Relaxed structures from a DFT study of interstitial O near the interface of Si2N2O on Si(001)

They can include metastable forms and reference structures, such as a clean host or a free molecule. Learned potentials proposed many of the starting structures, and made any amorphous part.

A periodic cell (H8N50O26Si161, charge -1, net moment 1 μB), relaxed in r2SCAN:
245
Lattice="11.5491 0 0 0 11.5491 0 -0.0578 0.2343 28.0609" pbc="T T T"
O 7.392 7.478 0.103
N 11.341 0.224 0.178
N 3.567 3.297 0.507
Si 9.454 3.88 0.729
Si 6.548 11.495 0.686
Si 5.917 7.666 0.846
Si 1.39 0.309 0.939
Si 1.401 7.814 0.944
Si 9.706 0.089 0.993
Si 5.174 3.7 1.004
Si 10.512 7.805 1.004
Si 2.147 3.966 1.338
Si 9.647 5.86 2.068
Si 5.976 9.656 2.107
Si 1.899 9.815 2.113
Si 5.852 1.793 2.157
Si 5.617 5.746 2.188
Si 9.513 2.045 2.268
Si 9.766 9.667 2.261
Si 1.966 6.008 2.398
Si 1.698 2.018 2.508
Si 7.672 5.829 3.442
Si 3.922 9.76 3.404
Si 3.846 1.889 3.535
Si 7.645 1.966 3.639
Si 11.493 5.783 3.596
Si 7.798 9.621 3.579
Si 3.867 5.946 3.715
Si 0.082 9.751 3.654
Si 11.346 2.03 3.768
Si 3.85 3.883 4.879
Si 7.681 3.946 4.897
Si 7.697 7.705 4.924
Si -0.011 7.761 4.936
Si 3.894 7.905 4.944
Si 3.858 11.577 4.93
Si 7.711 11.563 4.947
Si 11.505 0.074 5.048
Si 11.486 3.952 5.049
Si 1.933 0.07 6.311
Si 1.937 3.897 6.272
Si 5.758 3.939 6.257
Si 9.551 3.942 6.337
Si 1.936 7.786 6.279
Si 5.791 7.806 6.321
Si 9.612 7.751 6.311
Si 5.777 11.6 6.293
Si 9.582 11.59 6.369
Si 5.77 2.013 7.617
Si 1.942 5.827 7.613
Si 5.744 5.841 7.642
Si 1.928 2.001 7.654
Si 9.586 2.004 7.67
Si 9.59 5.84 7.692
Si 1.905 9.696 7.662
Si 5.775 9.717 7.688
Si 9.582 9.668 7.699
Si -0.015 2.005 8.998
Si 3.853 2.027 8.995
Si 7.664 2.014 9.018
Si 0.013 5.802 8.982
Si 3.825 5.816 9.013
Si 7.655 5.83 9.028
Si -0.013 9.689 9.026
Si 3.834 9.713 9.027
Si 7.669 9.719 9.068
Si 0.003 7.721 10.323
Si 3.824 7.751 10.332
Si -0.016 0.096 10.362
Si 3.838 0.127 10.363
Si 7.666 0.124 10.404
Si -0.005 3.903 10.399
Si 3.817 3.905 10.418
Si 7.665 3.905 10.417
Si 7.647 7.759 10.357
Si 9.611 7.727 11.632
Si 9.614 0.112 11.721
Si 1.913 0.169 11.714
Si 5.723 7.719 11.696
Si 1.914 7.758 11.688
Si 5.733 0.134 11.758
Si 1.893 3.901 11.809
Si 5.735 3.881 11.785
Si 9.613 3.894 11.76
Si 1.899 9.745 12.939
Si 9.614 9.657 12.932
Si 5.699 9.677 12.959
Si 5.749 5.815 13.104
Si 1.914 5.874 13.105
Si 9.568 5.861 13.051
Si 5.721 2.01 13.243
Si 9.653 1.984 13.173
Si 1.883 1.999 13.251
Si 7.658 9.538 14.193
Si 3.78 9.7 14.304
Si -0.014 9.833 14.257
Si 11.483 6.002 14.377
Si 7.729 1.938 14.525
Si 3.849 5.811 14.485
Si 7.673 5.77 14.467
Si 3.786 1.988 14.688
Si 11.51 2.044 14.685
Si 11.509 8.011 15.647
Si 7.647 11.363 15.579
Si 7.583 7.745 15.72
Si 3.781 7.815 15.69
Si -0.016 4.196 15.828
Si 7.815 3.884 15.905
Si 3.797 11.438 15.871
Si 11.42 11.492 15.923
Si 3.801 4.013 16.043
Si 9.537 8.223 16.892
Si 5.831 10.673 16.868
Si 1.854 7.897 17.03
Si 5.638 8.168 17.054
Si 5.868 3.666 17.195
Si 1.826 11.088 17.195
Si 9.345 11.107 17.152
Si 9.732 4.416 17.32
Si 1.803 4.671 17.256
O 9.248 0.998 17.986
N 1.704 6.337 17.962
N 1.898 9.457 17.966
N 9.075 9.584 18.051
N 6.019 2.17 18.227
H 10.067 3.356 18.298
O 1.51 3.512 18.404
Si 9.759 6.586 18.443
O 5.306 7.26 18.431
N 1.937 0.646 18.53
N 6.257 4.675 18.617
Si 6.113 0.471 18.693
N 8.25 7.143 19.094
Si 1.698 2.184 19.297
Si 5.493 5.977 19.431
Si 8.787 1.424 19.466
Si 6.564 3.229 19.474
Si 8.275 8.841 19.477
Si 1.135 6.614 19.595
N 11.03 7.079 19.596
N 4.818 11.195 19.581
Si 3.291 0.355 19.677
Si 1.641 9.493 19.673
N 7.444 0.437 19.856
N 3.322 2.062 19.926
N 8.155 2.973 19.928
H 7.923 6.66 19.926
N 4.114 5.147 20.047
O 6.785 9.362 19.951
O 0.063 9.683 20.03
N 2.102 7.947 20.315
O 10.039 1.117 20.448
N 1.375 5.344 20.64
N 2.478 10.688 20.61
N 0.708 2.47 20.748
Si 4.063 3.414 20.651
Si 10.84 8.409 20.701
Si 5.468 10.003 20.741
O 5.647 3.075 20.826
O 6.256 6.49 20.839
N 9.218 8.784 20.936
Si 2.975 5.489 21.265
Si 10.778 2.075 21.532
Si 1.28 3.887 21.502
N 4.688 8.594 21.456
Si 7.439 0.307 21.578
Si 8.309 3.223 21.641
O 9.908 3.463 21.691
Si 3.027 8.149 21.812
N 2.96 3.865 21.852
N 5.958 11.134 21.981
H 7.578 4.4 22.092
Si 5.884 7.46 22.121
O -0.026 8.172 22.162
Si 2.365 10.843 22.286
N 8.668 10.964 22.334
N 7.947 1.744 22.479
N 2.998 6.596 22.545
Si 8.675 9.28 22.48
O 3.551 0.217 22.814
O 0.39 4.148 22.821
N 7.158 8.465 22.756
O 1.069 11.579 22.856
N 2.486 9.3 22.952
Si 5.1 0.344 23.229
N 10.683 1.476 23.192
Si 9.083 0.719 23.393
N 5.096 2.059 23.375
H 5.961 2.582 23.424
N 5.35 6.423 23.493
Si 11.088 8.017 23.721
H 6.804 8.775 23.663
N 10.472 6.442 23.818
Si 0.738 1.217 23.915
O 7.933 6.016 23.897
N 9.741 9.104 23.9
N 2.036 2.375 24.042
Si 11.182 4.927 23.983
Si 3.74 6.019 24.043
Si 3.808 2.645 24.3
N 3.552 4.35 24.494
Si 6.506 5.962 24.627
Si 2.12 9.361 24.62
Si 9.229 5.912 24.829
N 0.85 8.168 24.844
N 5.423 11.378 24.815
N 8.514 11.554 24.897
Si 1.984 3.816 25.027
N 9.877 4.298 24.951
N 0.95 5.15 25.004
H 1.624 10.663 24.955
H 5.228 10.429 25.107
O 6.487 4.461 25.237
Si 9.229 10.031 25.266
O 0.563 0.786 25.469
N 3.198 6.81 25.49
O 3.462 9.34 25.623
O 6.468 7.101 25.795
N 4.084 2.064 25.981
Si 1.511 7.048 25.988
Si 5.406 0.988 26.074
N 6.859 1.955 26.133
O 8.113 9.181 26.106
O 8.971 6.685 26.231
N 9.784 1.726 26.313
O 10.443 10.498 26.254
Si 8.25 0.972 26.363
Si 9.791 3.423 26.432
N 0.629 5.676 26.359
Si 10.98 0.487 26.557
N 1.711 3.28 26.606
Si 6.872 3.62 26.594
Si 7.743 7.695 26.608
Si 3.572 8.059 26.642
Si 3.01 2.408 27.291
N 8.384 3.913 27.313
N 2.028 7.901 27.414
O 5.446 11.682 27.471
O 5.798 4.188 27.62
Si 0.792 4.384 27.55
O 4.779 8.142 27.681
H 10.055 8.206 27.653
N 10.771 3.859 27.765
O 2.465 0.965 27.871
N 8.146 0.283 27.999

A periodic cell (H8N50O26Si161, charge +1, net moment 1 μB), relaxed in r2SCAN:
245
Lattice="11.5491 0 0 0 11.5491 0 -0.0578 0.2343 28.0609" pbc="T T T"
O 7.424 7.43 0.101
N 11.432 0.163 0.161
N 3.644 3.363 0.502
Si 9.567 3.868 0.669
Si 6.613 11.449 0.706
Si 5.948 7.646 0.83
Si 1.494 0.301 0.9
Si 1.432 7.803 0.923
Si 9.79 0.055 0.995
Si 5.244 3.721 1.048
Si 10.544 7.803 0.987
Si 2.179 3.981 1.288
Si 9.694 5.847 2.042
Si 6.027 9.624 2.12
Si 1.965 9.804 2.091
Si 5.9 1.777 2.154
Si 9.573 2.037 2.231
Si 5.654 5.759 2.216
Si 9.825 9.649 2.274
Si 1.984 6.002 2.382
Si 1.753 2.023 2.469
Si 7.724 5.818 3.437
Si 3.966 9.743 3.406
Si 3.886 1.879 3.523
Si 7.706 1.959 3.619
Si 11.526 5.778 3.593
Si 7.851 9.605 3.585
Si 0.149 9.748 3.644
Si 11.403 2.034 3.74
Si 3.882 5.934 3.711
Si 3.885 3.872 4.871
Si 7.724 3.935 4.887
Si 7.747 7.692 4.922
Si 0.03 7.76 4.928
Si 3.92 7.892 4.942
Si 3.893 11.571 4.921
Si 7.757 11.56 4.935
Si -0.002 0.077 5.029
Si 11.524 3.947 5.04
Si 5.795 3.934 6.245
Si 1.969 0.069 6.301
Si 1.973 3.89 6.265
Si 9.588 3.938 6.329
Si 9.655 7.75 6.31
Si 1.968 7.781 6.281
Si 5.827 7.796 6.307
Si 5.816 11.6 6.279
Si 9.624 11.59 6.358
Si 5.799 2.011 7.611
Si 1.973 5.822 7.61
Si 5.773 5.836 7.637
Si 1.956 1.997 7.652
Si 9.614 2.003 7.665
Si 9.624 5.837 7.689
Si 1.928 9.697 7.659
Si 5.807 9.714 7.675
Si 9.614 9.672 7.698
Si 0.01 2.006 8.991
Si 3.881 2.03 8.99
Si 7.69 2.02 9.011
Si 0.043 5.797 8.977
Si 3.856 5.816 9.008
Si 7.684 5.833 9.022
Si 0.013 9.692 9.025
Si 3.863 9.717 9.015
Si 7.694 9.723 9.063
Si 0.024 7.72 10.312
Si 3.841 7.758 10.322
Si 0 0.1 10.356
Si 3.858 0.131 10.356
Si 7.682 0.13 10.397
Si 0.013 3.902 10.392
Si 3.833 3.911 10.412
Si 7.679 3.912 10.411
Si 7.664 7.764 10.353
Si 9.632 7.726 11.624
Si 9.63 0.122 11.718
Si 1.93 0.182 11.707
Si 5.738 7.725 11.695
Si 1.93 7.766 11.68
Si 5.752 0.148 11.759
Si 1.905 3.911 11.807
Si 5.747 3.894 11.784
Si 9.627 3.902 11.754
Si 9.622 9.661 12.919
Si 1.904 9.756 12.926
Si 9.572 5.866 13.049
Si 5.703 9.688 12.95
Si 5.742 5.825 13.11
Si 1.916 5.887 13.101
Si 1.888 2.012 13.246
Si 5.721 2.026 13.242
Si 9.655 1.996 13.168
Si 7.67 9.528 14.181
Si -0.005 9.874 14.247
Si 3.783 9.727 14.292
Si 11.486 6.025 14.376
Si 7.729 1.952 14.516
Si 3.835 5.823 14.496
Si 7.674 5.771 14.46
Si 3.784 2.011 14.688
Si 11.51 2.076 14.676
Si 7.626 11.365 15.544
Si 11.484 8.049 15.629
Si 7.563 7.739 15.72
Si 3.769 7.846 15.669
Si -0.027 4.225 15.832
Si 7.797 3.895 15.907
Si 3.782 11.461 15.865
Si 11.411 11.535 15.912
Si 3.765 4.026 16.064
Si 5.816 10.669 16.844
Si 9.516 8.261 16.881
Si 1.846 7.957 17.01
Si 5.613 8.157 17.058
Si 9.323 11.126 17.126
Si 5.84 3.674 17.192
Si 1.807 11.147 17.218
Si 9.716 4.449 17.318
Si 1.759 4.686 17.314
O 9.178 1.02 17.932
N 1.683 6.402 17.887
N 1.865 9.511 17.955
N 9.044 9.615 18.03
N 6.002 2.175 18.203
H 10.055 3.393 18.294
O 1.417 3.475 18.401
Si 9.757 6.627 18.449
O 5.272 7.248 18.425
N 1.917 0.684 18.558
N 6.23 4.675 18.611
Si 6.084 0.475 18.661
N 8.232 7.185 19.068
Si 8.752 1.413 19.431
Si 1.681 2.224 19.384
Si 5.432 5.956 19.433
Si 6.56 3.226 19.457
N 11.04 7.177 19.532
Si 8.254 8.874 19.48
N 4.792 11.193 19.532
Si 1.154 6.671 19.553
Si 3.285 0.395 19.677
Si 1.631 9.57 19.683
N 7.401 0.441 19.832
N 3.336 2.1 19.922
N 8.16 2.971 19.889
H 7.861 6.681 19.869
O 6.773 9.394 20.001
N 4.079 5.122 20.072
O 0.055 9.768 20.052
N 2.094 8.034 20.289
O 10.032 1.08 20.362
N 1.345 5.326 20.426
N 2.493 10.743 20.638
Si 4.091 3.44 20.655
Si 10.852 8.46 20.683
Si 5.408 10.027 20.744
O 5.671 3.057 20.827
O 6.249 6.465 20.814
N 0.799 2.265 20.945
N 9.22 8.809 20.919
Si 2.777 5.404 21.208
N 4.689 8.575 21.439
Si 7.332 0.307 21.549
Si 10.746 1.98 21.501
Si 8.331 3.208 21.598
O 9.93 3.385 21.678
Si 3.014 8.143 21.781
N 3.037 3.843 21.906
H 7.621 4.397 22.049
N 5.815 11.224 21.985
Si 5.874 7.437 22.083
O -0.028 8.172 22.146
Si 1.508 3.235 22.188
Si 2.362 10.885 22.314
N 8.508 10.921 22.331
N 7.897 1.734 22.427
N 2.943 6.569 22.487
Si 8.643 9.247 22.461
O 0.422 4.402 22.579
O 3.439 0.416 22.838
N 7.178 8.354 22.777
O 0.976 11.444 22.894
N 2.572 9.328 22.96
N 10.534 1.337 23.148
H 6.226 2.423 23.099
Si 4.992 0.472 23.274
Si 8.956 0.657 23.367
N 5.342 6.388 23.472
N 5.358 2.153 23.557
Si 11.086 8.008 23.7
H 6.821 8.671 23.68
N 1.552 2.466 23.752
N 10.477 6.428 23.842
Si 0.527 1.101 23.875
Si 11.286 4.936 23.902
N 9.735 9.101 23.866
O 7.918 5.699 24.026
Si 3.691 6.058 23.97
N 3.609 4.357 24.481
Si 6.455 5.878 24.61
Si 2.143 9.356 24.612
Si 4.8 3.215 24.742
N 0.864 8.159 24.82
N 5.281 11.389 24.833
Si 2.074 3.653 24.897
N 10.017 4.226 24.909
N 1.088 5.073 24.903
Si 9.294 5.804 24.859
N 8.468 11.5 24.911
H 1.655 10.648 24.977
H 4.941 10.471 25.1
O 6.186 4.252 25.213
Si 9.206 9.977 25.247
N 3.227 6.842 25.437
O 0.593 0.731 25.45
O 3.471 9.354 25.655
O 6.496 6.894 25.863
Si 1.54 7.029 25.944
Si 5.472 0.923 26.116
N 4.342 2.231 26.102
O 8.095 9.08 26.058
N 6.94 1.888 26.2
O 9.027 6.622 26.237
O 10.42 10.45 26.245
N 9.841 1.653 26.317
N 0.756 5.589 26.256
Si 8.322 0.893 26.387
Si 9.902 3.35 26.368
N 1.828 3.185 26.507
Si 11.028 0.408 26.551
Si 7.776 7.598 26.606
Si 3.591 8.049 26.631
Si 6.957 3.519 26.688
N 8.492 3.908 27.224
Si 3.128 2.451 27.311
Si 0.896 4.315 27.438
N 2.048 7.85 27.398
O 5.51 11.602 27.49
H 10.075 8.21 27.641
N 10.872 3.803 27.707
O 5.959 4.221 27.697
O 4.807 8.11 27.669
O 2.611 0.984 27.862
N 8.212 11.771 28.025

A periodic cell (H8N50O26Si161, charge -2), relaxed in r2SCAN:
245
Lattice="11.5491 0 0 0 11.5491 0 -0.0578 0.2343 28.0609" pbc="T T T"
O 7.368 7.513 0.128
N 11.296 0.227 0.181
N 3.499 3.38 0.403
Si 6.516 11.512 0.676
Si 9.479 3.841 0.783
Si 1.436 7.789 0.835
Si 1.358 0.387 0.871
Si 5.907 7.708 0.869
Si 10.531 7.779 0.919
Si 9.675 0.075 0.982
Si 5.089 3.729 0.955
Si 2.087 3.995 1.256
Si 1.906 9.831 2.007
Si 5.805 1.828 2.13
Si 9.645 5.869 2.05
Si 5.973 9.686 2.133
Si 5.576 5.762 2.176
Si 9.765 9.633 2.216
Si 9.493 2.014 2.304
Si 1.931 6.017 2.363
Si 1.685 2.06 2.472
Si 7.655 5.834 3.419
Si 3.891 9.774 3.379
Si 3.815 1.898 3.518
Si 7.601 1.974 3.632
Si 11.48 5.793 3.587
Si 7.812 9.627 3.573
Si 0.098 9.756 3.586
Si 3.826 5.951 3.694
Si 11.349 2.03 3.765
Si 3.836 3.892 4.862
Si 7.67 3.956 4.884
Si 7.688 7.708 4.906
Si -0.011 7.779 4.903
Si 3.872 7.912 4.919
Si 3.841 11.584 4.911
Si 7.7 11.57 4.937
Si 11.51 0.061 5.016
Si 11.477 3.959 5.037
Si 5.745 3.945 6.242
Si 1.926 0.067 6.298
Si 1.929 3.9 6.26
Si 9.543 3.947 6.325
Si 1.926 7.793 6.266
Si 5.776 7.81 6.298
Si 9.611 7.759 6.289
Si 5.763 11.597 6.278
Si 9.585 11.596 6.346
Si 1.925 2.001 7.643
Si 5.767 2.014 7.602
Si 1.941 5.831 7.602
Si 5.737 5.846 7.631
Si 9.586 2.006 7.659
Si 9.591 5.847 7.68
Si 1.902 9.697 7.658
Si 5.768 9.717 7.678
Si 9.579 9.675 7.688
Si -0.015 2.006 8.989
Si 3.852 2.025 8.985
Si 7.662 2.011 9.006
Si 0.015 5.802 8.973
Si 3.825 5.819 9.006
Si 7.654 5.836 9.017
Si -0.016 9.691 9.019
Si 3.832 9.712 9.022
Si 7.665 9.721 9.058
Si 0.009 7.72 10.315
Si 3.829 7.751 10.329
Si 7.65 7.762 10.35
Si -0.012 0.097 10.355
Si 3.843 0.128 10.359
Si 7.667 0.124 10.4
Si 0.001 3.902 10.391
Si 3.823 3.905 10.409
Si 7.667 3.905 10.404
Si 9.617 7.727 11.623
Si 9.62 0.109 11.717
Si 1.918 0.165 11.713
Si 5.73 7.722 11.697
Si 1.921 7.757 11.685
Si 5.736 0.129 11.764
Si 1.901 3.899 11.808
Si 5.741 3.881 11.786
Si 9.617 3.894 11.753
Si 1.912 9.741 12.941
Si 9.628 9.655 12.93
Si 9.577 5.862 13.043
Si 5.71 9.673 12.971
Si 5.758 5.817 13.107
Si 1.929 5.873 13.106
Si 5.729 2.008 13.249
Si 9.663 1.982 13.169
Si 1.897 1.996 13.253
Si 7.678 9.541 14.198
Si 3.788 9.691 14.314
Si 0 9.824 14.259
Si 11.493 5.996 14.368
Si 7.744 1.936 14.522
Si 3.862 5.806 14.496
Si 7.688 5.776 14.463
Si -0.027 2.041 14.679
Si 3.797 1.981 14.7
Si -0.021 7.998 15.648
Si 7.668 11.363 15.589
Si 7.613 7.749 15.728
Si 3.787 7.808 15.709
Si 0.003 4.198 15.823
Si 7.836 3.888 15.895
Si 3.806 11.423 15.887
Si 11.439 11.487 15.919
Si 3.824 4.009 16.063
Si 9.569 8.215 16.913
Si 5.853 10.686 16.889
Si 1.853 7.865 17.062
Si 5.663 8.173 17.054
Si 5.91 3.67 17.211
Si 1.829 11.071 17.22
Si 9.374 11.109 17.165
Si 9.752 4.418 17.315
Si 1.813 4.654 17.281
O 9.297 0.993 17.995
N 1.694 6.306 17.985
N 1.875 9.431 17.967
N 9.119 9.584 18.049
N 6.096 2.185 18.22
H 10.101 3.332 18.253
O 1.509 3.476 18.389
O 5.339 7.255 18.409
N 1.942 0.625 18.535
Si 9.791 6.577 18.472
N 6.333 4.689 18.602
Si 6.154 0.491 18.719
N 8.278 7.155 19.085
Si 1.73 2.171 19.32
Si 5.518 5.968 19.418
Si 8.856 1.432 19.487
Si 6.659 3.247 19.475
Si 8.324 8.846 19.5
N 11.043 7.029 19.636
N 4.863 11.194 19.587
Si 3.319 0.326 19.676
Si 1.146 6.552 19.658
Si 1.647 9.45 19.689
N 7.486 0.473 19.862
N 3.387 2.039 19.853
N 8.254 2.998 19.926
H 7.916 6.672 19.903
O 6.84 9.391 19.936
N 4.128 5.118 19.958
O 0.081 9.616 20.092
N 2.126 7.907 20.306
O 10.108 1.119 20.452
Si 4.126 3.386 20.594
N 2.5 10.648 20.582
N 1.377 5.282 20.703
N 0.788 2.427 20.773
O 5.715 3.08 20.797
O 6.283 6.482 20.812
Si 10.864 8.342 20.78
Si 5.526 10.013 20.762
N 9.248 8.766 20.955
Si 3.019 5.439 21.229
N 4.747 8.597 21.424
Si 7.474 0.344 21.593
Si 10.864 2.048 21.573
Si 1.343 3.817 21.632
Si 8.441 3.251 21.651
O 10.044 3.467 21.71
N 3.054 3.817 21.789
Si 3.091 8.125 21.789
N 6.01 11.149 21.996
H 7.699 4.435 22.062
Si 5.918 7.441 22.119
O 11.498 8.048 22.242
Si 2.398 10.797 22.27
N 8.695 10.98 22.312
N 8.024 1.774 22.474
N 3.116 6.577 22.458
Si 8.71 9.301 22.493
O 3.604 11.737 22.694
N 7.202 8.456 22.757
O 1.08 11.494 22.833
N 2.554 9.261 22.94
O 0.689 3.877 23.088
Si 5.108 0.346 23.237
N 10.733 1.413 23.202
Si 9.134 0.708 23.394
N 5.128 2.043 23.405
H 5.987 2.572 23.434
N 5.387 6.397 23.449
H 6.828 8.761 23.659
Si 0.813 1.152 23.912
O 7.928 5.944 23.867
Si 11.144 8.093 23.851
N 9.802 9.215 23.886
N 2.163 2.194 24.041
Si 3.75 5.985 24.005
Si 3.816 2.64 24.323
N 3.564 4.312 24.314
N 10.457 6.63 24.268
Si 1.833 3.943 24.494
N 1.384 5.605 24.565
Si 6.495 5.966 24.622
Si 2.212 9.372 24.631
N 5.353 11.385 24.844
Si 9.143 5.857 24.889
N 0.946 8.254 24.927
H 1.867 10.746 24.876
N 8.487 11.548 24.89
Si 11.377 5.49 25.106
N 10.023 4.385 25.195
H 5.085 10.456 25.153
O 6.533 4.483 25.291
Si 9.211 10.033 25.269
O 0.544 0.713 25.462
N 3.394 6.787 25.502
O 3.542 9.341 25.637
O 6.387 7.156 25.747
Si 1.63 6.847 25.898
N 4.1 2.152 26.007
Si 5.357 1.018 26.09
O 8.123 9.121 26.076
N 6.837 1.954 26.156
N 9.762 1.698 26.304
N 1.62 3.517 26.322
O 8.729 6.502 26.338
O 10.382 10.487 26.311
Si 8.223 0.963 26.351
Si 10.959 0.465 26.545
Si 9.813 3.371 26.545
Si 6.883 3.615 26.637
Si 7.659 7.674 26.615
Si 3.649 8.042 26.626
N 0.31 5.983 26.737
Si 2.865 2.592 27.103
N 8.382 3.813 27.422
N 2.15 7.795 27.394
Si 0.735 4.492 27.471
O 5.397 11.697 27.489
O 5.818 4.238 27.644
H 9.989 8.173 27.601
O 4.822 8.242 27.707
O 2.304 1.163 27.754
N 10.81 3.741 27.876
N 8.111 0.279 28.007

A periodic cell (H8N50O26Si161, charge -2), relaxed in r2SCAN:
245
Lattice="11.5491 0 0 0 11.5491 0 -0.0578 0.2343 28.0609" pbc="T T T"
N 11.354 0.239 0.111
O 7.356 7.497 0.125
N 3.551 3.405 0.505
Si 6.571 11.495 0.682
Si 9.53 3.871 0.762
Si 5.886 7.696 0.843
Si 9.742 0.103 0.94
Si 1.38 0.412 0.866
Si 1.415 7.869 0.942
Si 5.159 3.754 1.002
Si 10.525 7.821 0.986
Si 2.112 4.07 1.276
Si 5.846 1.822 2.129
Si 9.67 5.878 2.07
Si 5.98 9.677 2.12
Si 1.915 9.895 2.07
Si 5.608 5.783 2.203
Si 9.79 9.692 2.236
Si 9.546 2.035 2.277
Si 1.963 6.066 2.408
Si 1.69 2.104 2.457
Si 7.682 5.849 3.434
Si 3.917 9.791 3.398
Si 3.833 1.915 3.498
Si 7.648 1.98 3.613
Si 11.501 5.815 3.608
Si 7.819 9.637 3.566
Si 0.105 9.784 3.628
Si 3.86 5.97 3.724
Si 11.371 2.049 3.768
Si 3.854 0.063 4.911
Si 3.851 3.896 4.863
Si 7.689 3.956 4.879
Si 7.713 7.724 4.912
Si 0.003 7.797 4.925
Si 3.893 7.933 4.939
Si 7.715 11.583 4.928
Si 11.521 0.092 5.037
Si 11.495 3.972 5.045
Si 5.762 3.949 6.238
Si 1.941 0.082 6.306
Si 5.777 0.068 6.272
Si 9.59 0.059 6.349
Si 1.945 3.906 6.266
Si 9.555 3.955 6.324
Si 1.942 7.804 6.279
Si 5.799 7.825 6.305
Si 9.624 7.771 6.303
Si 5.776 2.024 7.606
Si 1.951 5.837 7.606
Si 5.748 5.851 7.625
Si 1.932 2.01 7.651
Si 9.589 2.015 7.66
Si 9.598 5.851 7.68
Si 1.91 9.711 7.664
Si 5.779 9.736 7.674
Si 9.588 9.69 7.691
Si -0.014 2.009 8.99
Si 3.858 2.03 8.988
Si 7.667 2.018 9.008
Si 0.019 5.803 8.971
Si 3.836 5.823 9.004
Si 7.66 5.836 9.012
Si -0.012 9.699 9.021
Si 3.842 9.721 9.021
Si 7.672 9.736 9.054
Si 0.005 7.723 10.307
Si 3.833 7.757 10.322
Si 7.652 7.769 10.329
Si -0.018 0.101 10.359
Si 3.843 0.132 10.361
Si 7.668 0.13 10.402
Si -0.004 3.903 10.39
Si 3.825 3.91 10.409
Si 7.667 3.908 10.403
Si 9.607 7.728 11.61
Si 9.614 0.109 11.725
Si 1.913 0.162 11.712
Si 5.741 7.725 11.679
Si 1.916 7.756 11.67
Si 5.736 0.129 11.763
Si 1.895 3.897 11.801
Si 5.741 3.88 11.782
Si 9.611 3.891 11.755
Si 9.612 9.646 12.928
Si 1.897 9.732 12.933
Si 9.558 5.865 13.031
Si 5.713 9.666 12.96
Si 5.764 5.824 13.084
Si 1.915 5.875 13.09
Si 1.884 1.993 13.246
Si 5.724 2.006 13.246
Si 9.65 1.981 13.177
Si 7.667 9.535 14.208
Si 11.471 6.002 14.347
Si 3.784 9.667 14.286
Si -0.018 9.809 14.252
Si 7.728 1.933 14.533
Si 3.863 5.814 14.452
Si 7.675 5.769 14.462
Si 3.785 1.973 14.682
Si 11.512 2.035 14.68
Si 7.654 11.357 15.6
Si 7.579 7.735 15.733
Si 3.76 7.791 15.695
Si 11.5 7.987 15.651
Si -0.027 4.209 15.8
Si 3.798 11.396 15.845
Si 7.809 3.886 15.908
Si 11.415 11.467 15.911
Si 3.82 4.025 16.003
Si 9.534 8.201 16.913
Si 5.824 10.661 16.874
Si 1.829 7.842 17.065
Si 5.62 8.143 17.065
Si 5.863 3.665 17.209
Si 1.816 4.689 17.202
Si 1.829 11.017 17.161
Si 9.352 11.103 17.188
Si 9.732 4.403 17.317
O 9.301 0.975 18.03
N 1.676 6.294 17.997
N 1.872 9.401 17.956
N 9.073 9.566 18.047
N 6.037 2.168 18.197
O 1.588 3.465 18.24
H 10.086 3.32 18.255
N 1.965 0.598 18.432
O 5.261 7.23 18.419
Si 9.744 6.557 18.469
N 6.218 4.668 18.625
Si 6.111 0.474 18.695
N 8.223 7.132 19.07
Si 1.68 2.148 19.169
Si 8.821 1.422 19.518
Si 6.576 3.216 19.477
Si 5.416 5.949 19.45
Si 8.259 8.826 19.489
Si 3.274 0.327 19.629
N 10.999 7.002 19.632
N 4.812 11.178 19.554
Si 1.099 6.507 19.679
Si 1.61 9.438 19.676
N 7.437 0.445 19.834
N 3.313 2.037 19.82
N 8.169 2.982 19.925
H 7.847 6.643 19.879
O 6.768 9.355 19.926
N 4.035 5.115 20.048
O 0.031 9.607 20.026
N 2.06 7.888 20.324
N 0.619 2.43 20.449
O 9.999 1.123 20.549
Si 4.039 3.366 20.603
N 2.448 10.662 20.555
Si 10.815 8.347 20.736
Si 5.452 10.001 20.742
O 5.623 3.036 20.791
N 1.29 5.237 20.766
O 6.204 6.475 20.827
N 9.195 8.749 20.937
Si 2.915 5.398 21.34
N 4.666 8.596 21.436
Si 1.293 3.638 21.487
Si 7.401 0.311 21.561
Si 10.834 2.079 21.658
Si 8.332 3.207 21.663
O 9.91 3.47 21.757
N 2.971 3.751 21.844
Si 3.011 8.137 21.805
N 5.936 11.126 21.969
H 7.548 4.368 22.08
Si 5.847 7.45 22.121
O 11.469 8.101 22.2
Si 2.346 10.891 22.238
N 8.573 10.928 22.32
N 7.891 1.727 22.468
N 3.053 6.591 22.521
Si 8.636 9.269 22.475
O 3.596 0.202 22.702
O 0.484 2.886 22.713
N 7.132 8.443 22.739
O 1.124 0.209 22.752
N 2.441 9.331 22.91
Si 5.096 0.336 23.238
N 10.557 1.258 23.229
Si 9.012 0.657 23.389
N 5.208 2.031 23.442
H 6.11 2.483 23.396
N 5.355 6.457 23.508
H 6.764 8.772 23.634
Si 0.77 1.457 23.787
Si 11.068 8.074 23.785
N 1.215 4.979 23.949
O 7.943 6.006 23.878
N 9.714 9.152 23.878
Si 3.741 6.02 24.048
N 10.504 6.55 24.133
N 2.328 2.284 24.16
Si 3.975 2.677 24.392
N 3.766 4.378 24.507
Si 6.514 5.988 24.631
Si 2.12 9.438 24.591
Si 2.094 3.877 24.778
Si 11.435 5.306 24.801
Si 9.187 5.866 24.871
N 0.858 8.276 24.876
H 1.68 10.781 24.878
N 5.339 11.381 24.85
N 8.423 11.519 24.926
N 9.989 4.356 25.129
H 5.103 10.448 25.163
O 6.601 4.509 25.311
Si 9.228 10.044 25.261
O 0.577 0.979 25.393
N 3.156 6.814 25.499
O 3.454 9.357 25.608
O 6.429 7.177 25.766
Si 1.469 7.106 26.011
Si 5.424 0.999 26.11
N 4.223 2.181 26.101
N 6.882 1.961 26.191
O 8.209 9.147 26.174
O 10.499 10.548 26.165
N 9.765 1.716 26.324
O 8.823 6.556 26.316
Si 11.023 0.541 26.448
Si 8.251 0.955 26.36
N 0.408 5.878 26.417
Si 9.815 3.396 26.509
N 1.786 3.546 26.467
Si 7.713 7.685 26.623
Si 3.565 8.07 26.618
Si 6.91 3.628 26.654
Si 3.003 2.579 27.214
N 8.413 3.849 27.429
Si 0.79 4.541 27.445
N 2.044 7.932 27.435
O 5.473 11.637 27.483
H 10.062 8.189 27.636
O 5.849 4.263 27.666
O 4.756 8.173 27.687
O 2.408 1.145 27.802
N 10.849 3.819 27.812
N 8.161 0.266 28.018
